Computed values

At the DFT (LDA) level, polar orthorhombic (Pca21) Hf0.75Zr0.25O2 with Ge on 6.25% of the cation sites (stress-free, one quasi-random Hf23Zr7Ge2O64 cell) (remark: not checked against measurements) shows a mean optical permittivity of 5.20.